| Crystal | Symmetry | System | Method | Directionally averaged κL at room temperature from the r2SCAN phonon BTE with one element's mass altered [W m-1 K-1] | Lattice thermal conductivity along the most conductive direction at room temperature (BTE, r2SCAN, atomic mass of one element changed) [W m-1 K-1] | Lattice thermal conductivity along the least conductive direction at room temperature (BTE, r2SCAN, one element's atomic mass modified) [W m-1 K-1] | r2SCAN-BTE phonon thermal conductivity anisotropy factor (highest/lowest direction) at room temperature after changing the atomic mass of one element | Orientationally averaged lattice thermal conductivity κl at room temperature with monoisotopic elements and mass substitution on one species (Peierls–Boltzmann equation, r2SCAN) [W m-1 K-1] | Mean relative phonon linewidth at room temperature (BTE, r2SCAN, one element's mass changed) [%] |
|---|---|---|---|---|---|---|---|---|---|
| bixbyite gallium oxide | - | temperature: 300, mass of: Ga, mass: 157.2 | Boltzmann equation in r2SCAN, with Ga's mass set to 157.2 | 8.39 | 8.39 | 8.39 | 1.00 | 8.47 | 2.60 |
| Be3SiAs2Te2 | P-4m2 | temperature: 300, mass of: Si, mass: 72.6 | Boltzmann equation in r2SCAN+rVV10, with Si's mass set to 72.6 | 55.03 | 63.58 | 37.94 | 1.68 | 69.67 | 0.20 |
| Ag2 Mg1 Si1 Te4 | #82 | temperature: 300, mass of: Si, mass: 118.7 | Boltzmann equation in r2SCAN+rVV10, with Si's mass set to 118.7 | 0.88 | 0.88 | 0.88 | 1.00 | 0.88 | 4.24 |
| K1 Mo2 Se6 V1 | #189 | temperature: 300, mass of: K, mass: 133.0 | Boltzmann equation in r2SCAN, with K's mass set to 133 | 5.46 | 7.87 | 0.65 | 12.12 | 5.78 | 0.90 |
| Be2 Mg1 S4 Zn1 | #82 | temperature: 300, grain: 20, mass of: Zn, mass: 24.3 | Boltzmann equation in r2SCAN, with Zn's mass set to 24.3 | 28.56 | 29.58 | 26.52 | 1.12 | 29.59 | 0.57 |
| TaBO4 (tantalum borate) | #141 | temperature: 300, mass of: B, mass: 28.1 | Boltzmann equation in r2SCAN, with B's mass set to 28.1 | 39.88 | 44.61 | 37.52 | 1.19 | 40.13 | 0.66 |
| Cs1 Lu1 Mg6 S8 | #166 | temperature: 300, mass of: Cs, mass: 39.1 | Boltzmann equation in r2SCAN, with Cs's mass set to 39.1 | 8.94 | 12.29 | 2.24 | 5.50 | 9.23 | 0.95 |
| Ag2 O4 Rh1 Tl1 | #162 | temperature: 300, grain: 50, mass of: Tl, mass: 114.8 | Boltzmann equation in r2SCAN, with Tl's mass set to 114.8 | 7.62 | 8.41 | 6.05 | 1.39 | 7.65 | 2.26 |
| CuAu-ordered Ga0.5Al0.5N | - | temperature: 300, mass of: Al, mass: 69.7 | Boltzmann equation in r2SCAN, with Al's mass set to 69.7 | 224.06 | 229.23 | 213.70 | 1.07 | 282.00 | 0.18 |
| ordered Ge0.875Si0.125O2 | #71 | temperature: 300, mass of: Si, mass: 72.6 | Boltzmann equation in r2SCAN, with Si's mass set to 72.6 | 36.22 | 45.43 | 30.97 | 1.47 | 37.75 | 0.86 |
| MgPo (magnesium polonide) | #216 | temperature: 300, mass of: Mg, mass: 209.0 | Boltzmann equation in r2SCAN, with Mg's mass set to 209 | 4.93 | 4.93 | 4.93 | 1.00 | 5.09 | 1.92 |
| Mg2GaNbO6 | R3 | temperature: 300, mass of: Ga, mass: 27.0 | Boltzmann equation in r2SCAN, with Ga's mass set to 27 | 5.19 | 5.31 | 4.94 | 1.08 | 5.20 | 2.90 |
| Ir1 Se3 Si1 | #162 | temperature: 300, mass of: Ir, mass: 114.8 | Boltzmann equation in r2SCAN+rVV10, with Ir's mass set to 114.8 | 22.43 | 32.81 | 1.67 | 19.65 | 23.21 | 0.41 |